Calculated properties

(2×1)-reconstructed Si(001) slab with the remaining surface sites capped by Cl atoms, reaction Si3H8(g) → Si2H5* + SiH3* (dissociative adsorption) at the two atoms of one dimer (bare Si and bare Si), 2.36 nm² cell | HSE06-D3(BJ)//r2SCAN+rVV10 with a ωB97M-V cluster correction (remark: not checked against measurements) | initial-state adsorption energy ΔE_ads (negative if energetically favourable) -0.85 eV | final-state energy referenced to the separated reactants -2.87 eV